Computed values

A surface Pd atom (bonded to 9 Pd, and to 2 C of the adsorbate; 0.3 Å above the adsorbate-free surface's top heavy atom) beside intact adsorbed Ru(EtCp)2 on pristine palladium (111) substrate (coverage 0.95 per nm²) was studied in r2SCAN on r2SCAN+rVV10 geometries (remark: partly dissociated, with a bond stretched by over 18%), where its ground-state Bader charge of Pd equals 0.09 e and its Bader charge of Pd with the core hole (hole charge included) equals 0.26 e.